Si dangling bond backed by two O and one Si near the SiO2/Si(110) interface, 1.4 Å into the amorphous SiO2 from interface 1, total charge 0, reaction: Si• + NH3 → Si-NH2 + H
functional: LC-ωPBE
remark: one path at one site in one model; the bonds that change differ from those named; the released atom ends up bonded, not free; only one step of a longer route, starting from an intermediate; not checked against measurements
energy of the transition state with respect to the neutral dangling bond plus free NH3: 0.57 eV

As_2O≡Ga• near Al2O3 on cation-terminated In0.5Ga0.5As(001), 0.5 Å into the In0.5Ga0.5As from interface 1, the upper cation-terminated (001) face of In0.5Ga0.5As against Al2O3, total charge 0, reaction: among the atoms of Ga• + NH3, a step that breaks N-H and forms Ga-H and Al-O
functional: LC-ωPBE
remark: one path at one site in one model; a more direct path may be much lower; an end point may not be fully relaxed; not checked against measurements
energy of the transition state with respect to the neutral dangling bond plus free NH3: 1.40 eV